First-principles data

Sr3Rh4Zn2 (C2/m) was studied in PET-OMAD-S (machine-learned potential), where its softest optical mode frequency at q = 0 (negative if unstable) equals 62.25 cm-1.

PdPS (palladium phosphide sulfide) (P2₁3) was studied in GGA-PBEsol, where its softest optical mode frequency at q = 0 (negative if unstable) equals 115.6 cm-1.